Calculations on the (001) surface of rock-salt MgS in Fm-3m (10.4 Å film) with DFT (r2SCAN) yield an IP of 5.82 eV.